DFT results

Calculations on Mg3 Mn3 Se4 Te2 (P3m1) (biaxially strained by +3% in the (0001) plane) with CHGNet 0.3.0+D3(BJ) (machine-learned potential) (remark: not the ground state) yield a mean atomic volume of 27.3 Å^3/atom.
Calculations on GeS2 (I-42d) (+2.4% biaxial strain in the (110) plane) with r2SCAN meta-GGA yield a strain energy per atom of 4.034 meV per atom and an avg. in-plane stress (+ = tension) of 1.106 GPa.
Calculations on Cs1 O2 Tl1 (R3m) with SOGGA (remark: doubtful) yield an average electronic part of the relative permittivity of 5.629 and a long-wavelength refractive index n∞ averaged over polarisation directions of 2.373.
With r²SCANh, we obtain for Ga2 In3 P5 (Imm2) a computed bandgap of 1.83 eV.